Calculated properties

Bi2Se2Te, 2D form, biaxially strained in plane by -0.8% by DFT (r2SCAN) => valence band maximum below the vacuum level 6.06 eV
MoS2 (molybdenum sulfide), 2D form, biaxially strained in plane by -0.8% by DFT-PBEsol => valence band maximum below the vacuum level 5.90 eV
PtZrS2Se2, 2D form, biaxially strained in plane by +0.8% by DFT-PBE (remark: doubtful) => valence band maximum below the vacuum level 5.94 eV
GeSb2Se4, 2D form, uniaxial strain of -2% in the sheet plane, transverse to the shortest primitive vector by DFT (LDA) (remark: doubtful) => valence band maximum below the vacuum level 4.83 eV
MoWS4 (molybdenum tungsten sulfide), 2D form by DFT-PBE => valence band maximum below the vacuum level 5.83 eV
WCrO6, sheet by DFT-PBE (remark: doubtful) => valence band maximum below the vacuum level 8.98 eV
Ge2CO2, sheet, +1.5% biaxial strain in its plane by DFT-PBEsol => valence band maximum below the vacuum level 7.51 eV
GaS (gallium sulfide), 2D form, biaxially strained in plane by +1.5% by HSE06@PBE => valence band maximum below the vacuum level 6.66 eV